Computed values

Y6MnBi2 (No. 189) by r2SCAN+rVV10 → magnetization 0.060 T, P(EF) 26 %
ThNi2B2C (No. 139) by r²SCAN → unscreened free-carrier plasma energy ħω_p 5.24 eV, minimum principal-axis bare plasma energy ħω_p,min 4.80 eV, energy of the lowest plasmon mode 16.88 eV, solar absorptivity of the opaque material 44 %, visible transmittance T_vis at a film thickness of 10 nm 22 %, hyperbolic bandwidth 0.07 eV
Pt2FeAl (No. 59) by r²SCAN → reflectance at a wavelength of 450 nm 52 %, reflectance at a wavelength of 550 nm 56 %, reflectance at a wavelength of 633 nm 58 %, reflectance at a wavelength of 650 nm 58 %
Sc5Ni4Al (No. 123) by r²SCAN → absorptive part of the interband relative permittivity at 0.5 eV 48, absorptive part of the interband relative permittivity at 0.75 eV 25, absorptive part of the interband relative permittivity at 1 eV 15, absorptive part of the interband relative permittivity at 1.25 eV 13, absorptive part of the interband relative permittivity at 1.5 eV 10, absorptive part of the interband relative permittivity at 2 eV 10
SrCoGe3 (I4mm) by r²SCAN → Re εr at 633 nm wavelength -0.42, ε2 at 633 nm 17
CaMg(TeO3)2 (C2/c) by r²SCAN → ⟨V_Bader⟩(Ca) 12.4 Å3, ⟨V_Bader⟩(Mg) 5.4 Å3, ⟨V_Bader⟩(Te) 20.5 Å3, ⟨V_Bader⟩(O) 17.8 Å3
Rb3Zn2NiF9 (No. 164) by HSE06 → size of the largest magnetic moment inside any nickel atomic sphere 1.77 Bohr magnetons
LaSc5Sb6 (C2/m) by r2SCAN+rVV10 → absorptive part of the interband relative permittivity at 0.5 eV 3.5, absorptive part of the interband relative permittivity at 0.75 eV 3.5, absorptive part of the interband relative permittivity at 1 eV 16, absorptive part of the interband relative permittivity at 1.25 eV 17, absorptive part of the interband relative permittivity at 1.5 eV 16, absorptive part of the interband relative permittivity at 2 eV 15
La3AuSn3 (No. 12) by r²SCAN → average volume per atom 29 Å³/atom
Sr3CaPd (C2/m) by r²SCAN → absorptive part of the interband relative permittivity at 3 eV 2.4, absorptive part of the interband relative permittivity at 5 eV 1.6
C4H7InO5 (Cmcm) by r2SCAN+rVV10 → me* along b 0.74 mₑ, conduction-band effective mass along c 0.80 mₑ, effective mass of electrons along the crystallographic a axis 0.96 mₑ
Ca5GaSi2 (No. 140) by r²SCAN → rigidity modulus 26.4 GPa, modulus of elasticity 64.5 GPa, Poisson's coefficient ν 0.22, D_calc 2.44 g/cc, bulk modulus −V(∂P/∂V) 38.2 GPa, universal anisotropic index 0.38
K3NpCl6 (No. 148) by r2SCAN+rVV10 → heat of formation -2.4 eV/atom
CoPt2 (No. 164) by r²SCAN → zz component of the Co electric-field-gradient tensor in its principal axis system 2.77 ×10²¹ V/m², ηQ(Co) 0.00, unsigned quadrupole coupling constant (QCC) of Co 28.1 MHz, frequency of the uppermost Co NQR line 6.03 MHz
Ba6Co25S27 (No. 2) by r²SCAN → ⟨V_Bader⟩(Ba) 25.2 Å3, ⟨V_Bader⟩(Co) 11.8 Å3, ⟨V_Bader⟩(S) 22.5 Å3
HAsTeO5 (P21/c) by r2SCAN+rVV10 → hydrostatic pressure coefficient of the energy gap 3.6 meV/GPa, calculated V(dE_g/dV) -0.14 eV, calculated change in the smallest direct energy gap per unit volumetric strain -0.69 eV, bulk modulus −V(∂P/∂V) 39.6 GPa